Calculated properties

rVV10 run on VW2TaS8 [P3m1], neutral O interstitial, 36-atom cell, from the pure elements finished: formation enthalpy = 0.33 eV
r2SCAN meta-GGA run on BaPtSnGe2 [I4mm], neutral interstitial O (O_i), 25 atoms per supercell, pure elements as reference finished: formation enthalpy = -2.36 eV
SevenNet-l3i5 (machine-learned potential) run on CaMg4Ag2 [P42/mnm], neutral Mg vacancy, 28-atom cell, from the pure elements finished: formation enthalpy = 0.84 eV
rev-vdW-DF2 run on Ti6Ru7Al16 [Fm-3m], neutral Ru vacancy (site 1 of 2), 29-atom cell, from the pure elements (remark: doubtful: it includes the strain energy of another functional's geometry) finished: formation enthalpy = 1.09 eV
r²SCAN+SOC run on Pt5SiBi [P4/mmm], neutral Bi antisite on the Pt site (Bi_Pt) (11-fold site), 28 atoms per supercell, pure elements as reference (remark: doubtful: it includes the strain energy of another functional's geometry) finished: formation enthalpy = 2.41 eV
DFT-LDA run on NbRuRhPt [Pmmm], neutral missing Rh atom (v_Rh), 32 atoms per supercell, pure elements as reference (remark: doubtful: it includes the strain energy of another functional's geometry) finished: formation enthalpy = 3.29 eV
PET-OMat-S (machine-learned potential) run on Hf2V3Fe [R-3m], neutral missing Hf atom (Va_Hf), 24 atoms per supercell, pure elements as reference finished: formation enthalpy = 3.80 eV
HSE06 hybrid DFT run on CaRhN [P4_2/mmc], neutral missing N atom (v_N), 24 atoms per supercell, pure elements as reference (remark: doubtful: it includes the strain energy of another functional's geometry) finished: formation enthalpy = 3.10 eV
r2SCAN meta-GGA run on filled skutterudite BaOs4Sb12, neutral interstitial Xe (Xe_i), 34 atoms per supercell, pure elements as reference (remark: doubtful: the cell, or its vacuum, may be too small for this result) finished: formation enthalpy = 7.89 eV
r²SCAN+rVV10 run on CrMn5Fe2 [I4/mmm], neutral Fe antisite on the Mn site (Fe_Mn) (next to 2 Cr, 4 Fe and 6 Mn), 32 atoms per supercell, pure elements as reference (remark: doubtful: it includes the strain energy of another functional's geometry) finished: formation enthalpy = -0.27 eV
HSE06 hybrid DFT run on Mn3Ga4 [R-3m], neutral missing Mn atom (v_Mn) (14-fold site), Ga-rich limit, 28-atom supercell (remark: doubtful: it includes the strain energy of another functional's geometry) finished: formation enthalpy = -0.24 eV
HSE06 hybrid DFT run on HfSn2SiO8 [I-4m2], neutral missing Hf atom (v_Hf), 48 atoms per supercell, pure elements as reference (remark: doubtful: it includes the strain energy of another functional's geometry) finished: formation enthalpy = 19.58 eV
DFT (PBEsol) run on Zr7CrN8 [R-3m], neutral Zr vacancy (site 1 of 4), 48-atom cell, from the pure elements finished: formation enthalpy = 3.58 eV
MACE-MPA-0 (machine-learned potential) run on Y2HfRh2 [P4/mbm], neutral missing Hf atom (v_Hf), 30 atoms per supercell, pure elements as reference finished: formation enthalpy = 1.70 eV
DFT-LDA run on PdNi3Se6 [R3], neutral Pd interstitial, 30-atom cell, from the pure elements (remark: doubtful: it includes the strain energy of another functional's geometry) finished: formation enthalpy = -0.26 eV
DFT (PBEsol) run on Ta4AlS8 [I-4m2], neutral missing S atom (v_S) (3-fold site), 26 atoms per supercell, pure elements as reference finished: formation enthalpy = 3.88 eV
DFT (PBEsol) run on MgCuPI [Pmm2], neutral Cu antisite on the P site (Cu_P), 32 atoms per supercell, pure elements as reference finished: formation enthalpy = 1.15 eV
optPBE-vdW run on Cs2HgClBr3 [Immm], neutral missing Cs atom (v_Cs), 35 atoms per supercell, pure elements as reference (remark: doubtful: it includes the strain energy of another functional's geometry) finished: formation enthalpy = 4.86 eV
mBEEF run on GaAl3N3As [P3m1], neutral N vacancy (next to 1 Al and 3 Ga), 32-atom cell, from the pure elements (remark: doubtful: it includes the strain energy of another functional's geometry) finished: formation enthalpy = 3.71 eV
r2SCAN meta-GGA run on Pt5Ni6 [P1], neutral Pt antisite on the Ni site (Pt_Ni) (site 5 of 6), Ni-rich limit, 33-atom supercell finished: formation enthalpy = 0.19 eV
r2SCAN meta-GGA run on TaVMo6 [P4/mmm], neutral vanadium antisite on the Mo site (site 2 of 3), 32 atoms per supercell, pure elements as reference finished: formation enthalpy = -0.12 eV
DFT (PBEsol) run on ordered Cd0.25Zn0.75S [Cm], neutral missing S atom (v_S) (site 1 of 4), 32 atoms per supercell, pure elements as reference finished: formation enthalpy = 3.17 eV
MACE-MPA-0 (machine-learned potential) run on Sn4PtS2Se8 [P3m1], neutral Se vacancy (site 7 of 8), 45-atom cell, from the pure elements (remark: doubtful: it includes the strain energy of another functional's geometry) finished: formation enthalpy = 0.95 eV
vdW-DF2 run on BaCuN [P-1], neutral missing N atom (v_N) (site 2 of 2), 36 atoms per supercell, pure elements as reference (remark: doubtful: it includes the strain energy of another functional's geometry) finished: formation enthalpy = 1.66 eV